Simulation summary

formula & space group & case & method & average outward breathing displacement of the defect's nearest neighbours [Å] & largest displacement of a host atom [Å] \\
\hline
ordered Mg$_{0.75}$Zn$_{0.25}$O & R$\bar{3}$m & neutral magnesium vacancy defect (site 2 of 2), 32-atom cell & PBE & 0.113 & 0.113 \\
LaYAl2O6 & R32 & neutral O vacancy (6-fold site), 40-atom cell & PBE & -0.001 & 0.268 \\
AlAg & P$\bar{6}$m2 & neutral aluminum vacancy defect, 36-atom cell & LDA & -0.037 & 0.071 \\
beta-Ge3N4 & P63/m & neutral N vacancy (site 2 of 2), 28-atom cell & LDA & -0.109 & 0.110 \\
ordered Hf$_{0.5}$Zr$_{0.5}$N & P4/mmm & neutral antisite zirconium on the hafnium sublattice, 32-atom cell & PBEsol & 0.035 & 0.036 \\
Au$_{2}$PdPt & P2/m & neutral antisite platinum on the gold sublattice (next to 6 Au, 4 Pd and 2 Pt), 32-atom cell & PBE & -0.016 & 0.037 \\
ordered Ta$_{0.5}$Nb$_{0.5}$P & Pc & neutral antisite tantalum on the niobium sublattice, 32-atom cell & PBEsol & -0.001 & 0.005 \\
ordered Ge$_{0.25}$Si$_{1.75}$C & P3m1 & neutral silicon vacancy defect (site 6 of 7), 36-atom cell & rev-vdW-DF2 & 0.038 & 1.917 \\
Ti$_{4}$CN$_{3}$ & Cmmm & neutral nitrogen vacancy defect (site 1 of 2), 32-atom cell & r2SCAN & 0.093 & 0.114 \\
NiCo$_{3}$Si$_{8}$ & Cmmm & neutral cobalt vacancy defect (site 2 of 2), 24-atom cell & PBEsol & -0.034 & 0.054 \\
GeSiN2O & Cm & neutral O vacancy, under -1.5% of biaxial strain in the (001) plane (on the ordered crystal's own axes), 35-atom cell & PBE & -0.259 & 0.405 \\
Na5AgO2Te & P4/mmm & neutral Te vacancy, 36-atom cell & PBE & 0.035 & 0.074 \\